First-principles data

According to r²SCAN, a Ga atom (bonded to 4 O; 3.42 Å from the defect) at an O vacancy holding two H (charge +2; as one H on metal and a hydroxyl; the missing O was bonded to 3 Ga; nearest metals Ga at 1.8 Å, Ga at 1.9 Å, Ga at 2.2 Å, Ga at 3.4 Å and Ga at 3.7 Å) in Ga-Zn-O in the amorphous phase (Ga:Zn at. ratio 5:1) (remark: not checked against measurements; a learned potential made the glass; without the cell's charged background, about 0.2 eV higher per unit of positive charge; with the core hole its sign may differ) has a Ga 1s binding energy shift in the initial-state approximation, relative to the Ga mean in the pristine film of 0.45 eV and a Ga 1s binding energy shift in the initial-state approximation, relative to the same atom without the defect of 0.17 eV.